Crystal & Space group & System & Method & Remark & Result & lab value \\
\hline
(110)-oriented Bi$_{2}$SeO$_{6}$ surface & Ccce & 8.0-Å-thick slab & LDA & doubtful: it includes the strain energy of another functional's geometry & surface energy σ 0.48 J m⁻² & - \\
TiNbSi2As2 & P4mm & neutral Nb-on-Ti antisite, 24-atom cell & r²SCAN & - & avg. 1NN radial relaxation around the defect (+ outward, − inward) 0.017 Å; max. displacement of host atoms 0.019 Å & - \\
Ga$_{2}$SiS & I-42d & - & MACE-MPA-0 (machine-learned potential) & - & isotropic shear modulus μ (Hill approximation) 27.23 GPa; Young's modulus (Voigt–Reuss–Hill average) 71.40 GPa; second-order elastic constant C$_{11}$ 100.2 GPa; second-order elastic constant C$_{12}$ 52.75 GPa; second-order elastic constant C$_{13}$ 46.87 GPa; second-order elastic constant C$_{33}$ 79.24 GPa & - \\
Co$_{3}$Ti & R-3m & - & PBEsol+DMFT & - & theoretical VBM–CBM gap 0.00 eV & - \\
Rb2SrSn2Se4 & C2/m & - & rev-vdW-DF2 & - & conduction-band effective mass 0.30 mₑ & - \\
(010)-oriented TaTi$_{2}$Zr$_{3}$N$_{6}$ surface & C2/m & 4.7-Å-thick slab & HSE06 & - & theoretical VBM–CBM gap 0.00 eV & - \\
(110)-oriented YSO surface & Cmce & 10.2-Å-thick slab & PBEsol & - & surface energy σ 1.18 J m⁻² & - \\
(100)-oriented Ag$_{2}$H$_{2}$F$_{5}$ surface & Immm & 5.3-Å-thick slab & r²SCAN & - & DOS near E$_{F}$ (about ±0.2 eV) 0.500 states/eV per atom & - \\
(010)-oriented FeMnGe surface & Pmmn & 7.5-Å-thick slab & PBEsol+SOC & doubtful: it includes the strain energy of another functional's geometry & surface energy σ 2.25 J m⁻² & - \\
PtSSe & R-3m & two-dimensional (2D) nanosheet, 2-layer stack & r2SCAN+D3(BJ) & - & theoretical VBM–CBM gap 1.33 eV & - \\
Cu$_{6}$AgNi & Pm & neutral B in an interstitial position (B$_\text{i}$), 32 atoms/cell & MS0 & - & DOS near E$_{F}$ (about ±0.4 eV) 0.375 states/eV per atom & - \\
Rb$_{2}$SeBr$_{4}$ & I4/mmm & Te on the Br site (Te$_\text{Br}$), substitution level 1/16 & r2SCAN+D3(BJ)-ATM & - & substitution energy 1.85 eV & - \\
(110)-oriented ZnBeTe$_{2}$ surface & I-42d & 6.2-Å-thick slab & HSE06 & - & theoretical lowest direct bandgap 2.498 eV & - \\
chalcopyrite CuGaS2 & I-42d & Be substituting for Cu, 1 in 8 & r²SCAN & - & theoretical largest E$_{g}$ near the Fermi energy 1.219 eV; theoretical gap between the highest occupied and lowest unoccupied levels 0.000 eV & undoped CuGaS2 (chalcopyrite, I-42d): band gap = 2.44 eV \\
NbW & P4/nmm & (001) surface, 6.5 Å film & r²SCAN & - & surface energy σ 3.10 J m⁻² & - \\
(100)-oriented NiPt$_{4}$Co$_{4}$ surface & I4/mmm & 7.9-Å-thick slab & HSE06 & doubtful: it includes the strain energy of another functional's geometry & surface energy σ 1.69 J m⁻² & - \\
SnTiPtSe6 & P312 & - & rev-vdW-DF2 & doubtful: the cell and its end members may not have kept one structure & ΔH$_{mix}$ relative to SnPt$_{2}$Se$_{6}$ (P-31m) and SnTi$_{2}$Se$_{6}$ (P-31m) 49.14 meV/atom & - \\
cubic lanthanum(III) oxide & - & Eu on the La site (Eu$_\text{La}$) (site 1 of 2), substitution level 1/16 & r2SCAN+SOC & - & total magnetization of the cell 5.978 μB; largest single-site spin moment (m$_{max}$) 5.890 μB; magnitude of the largest atomic orbital magnetic moment 0.414 μB & - \\
AuAg & P-3m1 & - & vdW-DF-C09 & doubtful & DOS near E$_{F}$ (about ±0.4 eV) 0.334 states/eV per atom & - \\
CdInSbTe & R3m & Si substituting for Sb, 1 in 7 & LDA & doubtful: it includes the strain energy of another functional's geometry & substitution energy 1.11 eV & - \\
RhCaN & P4/mmm & - & HSE06 & - & theoretical VBM–CBM gap 0.00 eV & - \\
Ga$_{5}$MgO$_{8}$ & F-43m & - & PBEsol+D3(BJ) & doubtful: it includes the strain energy of another functional's geometry & formation enthalpy -2.01 eV per atom & - \\
(010)-oriented FeTlBr$_{3}$ surface & Pnma & 7.6-Å-thick slab & TM & - & largest single-site spin moment (m$_{max}$) 3.387 μB & - \\
Y$_{2}$SiSe & P4/mmm & neutral B in an interstitial position (B$_\text{i}$), 32 atoms/cell & PBEsol & - & DOS near E$_{F}$ (about ±0.4 eV) 0.296 states/eV per atom & - \\
Al$_{6}$PtSr & P4/mmm & Cu on the Pt site (Cu$_\text{Pt}$), substitution level 1/4 & r²SCAN & - & DOS near E$_{F}$ (about ±0.4 eV) 0.261 states/eV per atom & - \\
Ag$_{3}$ScCa$_{2}$ & P4/mmm & Pd on the Ag site (Pd$_\text{Ag}$) (13-fold site), Pd doping level: 8.33% & PBEsol & - & DOS near E$_{F}$ (about ±0.4 eV) 0.697 states/eV per atom & - \\
(100)-oriented SnCoY surface & Pnma & 10.8-Å-thick slab & r²SCAN & - & work function φ 4.31 eV & - \\
ordered Hf$_{0.75}$Zr$_{0.25}$S$_{2}$ & R-3m & two-dimensional (2D) nanosheet, 1L & LDA & - & VBM depth below vacuum 6.54 eV & - \\
Ag$_{3}$AsS$_{4}$ (silver tetrathioarsenate) & Pmn2$_{1}$ & Se on the Ag site (Se$_\text{Ag}$) (site 2 of 2), substitution level 1/12 & HSE06 & - & substitution energy 1.71 eV & - \\
ZnNiIrBa & R3m & Au on the Zn site (Au$_\text{Zn}$), substitution level 1/8 & HSE06 & - & DOS near E$_{F}$ (about ±0.4 eV) 0.385 states/eV per atom & - \\
ordered Si$_{0.5}$Ge$_{0.5}$S$_{2}$ & I4$_{1}$/a & - & r2SCAN+D3(BJ) & - & cell volume per atom 21.4 Å3/atom & - \\
InGa5Te3Se3 & Cm & sheet, 2 layers & HISS & doubtful & VBM depth below vacuum 5.79 eV & - \\